Calculations on a Ba_Ac center (8-fold site) in HgAc4LiGe2 in R-3m (with 6.25% barium) with DFT (r2SCAN) yield a unit-cell edge length a of 5.595 angstrom, a c lattice constant of 27.55 angstrom, a mean dopant–neighbour distance over the 8 closest atoms of 3.463 angstrom and a relative variation of the volume per atom of 0.324 %.